Calculated properties

Within DD-PBE0 on HSE06 geometries, the (Nb_{Hf} + F_{i}) complex in monoclinic HfO2 (P21/c, monoclinic) (charge -2, spin 1, about C1 symmetry, nucleus: O with 2 Hf at 2.00 to 2.01 Å and 1 Nb at 2.09 Å, 2.09 Å from the atom with the most spin) is found to have an a_iso(¹⁷O) of 3.23 MHz, an anisotropic part b of the ¹⁷O hyperfine interaction (A∥ = a_iso + 2b) of 1.37 MHz and a N↑ − N↓ in the atom's Voronoi cell of 0.066 electrons.